| formula | space group | method | result |
|---|---|---|---|
| Ni2As | #225 | GAM | volume per atom 13.6 A^3/atom |
| Mg2CdZn2O5 | R3m | DFT-LDA | heat of formation -2.08 eV atom⁻¹ |